Calculated properties

r2SCAN+rVV10 predicts that BiCoCuSn in P3m1 has a DOS within ~0.2 eV of E_F of 0.624 states/eV per atom and an average Fermi velocity of 4.929 10⁵ m/s. GGA-PBE gives CNbSiSn in Pmm2 a DOS within ~0.2 eV of E_F of 0.620 states/eV per atom and an average Fermi velocity of 3.378 10⁵ m/s. GGA-PBEsol predicts that Mo in Im-3m has a DOS within ~0.2 eV of E_F of 0.620 states/eV per atom, an average Fermi velocity of 7.967 10⁵ m/s, a shear modulus (VRH average) of 127.7 GPa, a Young's modulus (Voigt–Reuss–Hill average) of 332.9 GPa, an elastic modulus C11 of 499.5 GPa and an elastic modulus C12 of 172.8 GPa. As measured, it has a shear modulus of 125.6 GPa, a Young's modulus of 324 GPa (wire), a C11 of 460 GPa (bcc) and a C12 of 176 GPa (bcc). GGA-PBE gives GeMg3 in P6_3/m (remark: doubtful: the k-mesh, or the interpolation on it, may be too coarse) a DOS within ~0.2 eV of E_F of 0.384 states/eV per atom. GGA-PBEsol predicts that CdCrSe2 in R3m (uniaxial strain ε = +1% along [11-20]) has a DOS within ~0.2 eV of E_F of 0.533 states/eV per atom, an average Fermi velocity of 2.944 10⁵ m/s, an electron spin polarization in an energy window around E_F of 100 %, a largest local spin magnetic moment μ_spin of 3.581 Bohr magnetons, a strain energy per atom of 0.217 meV per atom and a uniaxial stress (+ tensile, − compressive) of 0.264 GPa. PW91 gives Ba2BiNbO6 in P4/mmm (under an applied pressure of 16 GPa) (remark: doubtful) a DOS within ~0.2 eV of E_F of 0.131 states/eV per atom. LDA+SOC predicts that Ga3N2Sb in P3m1 (remark: doubtful: the k-mesh, or the interpolation on it, may be too coarse) has a DOS within ~0.2 eV of E_F of 0.185 states/eV per atom. DFT-LDA predicts that Co2Ge6Ni in P-3m1 (under an applied pressure of 9 GPa) has a DOS within ~0.2 eV of E_F of 0.262 states/eV per atom.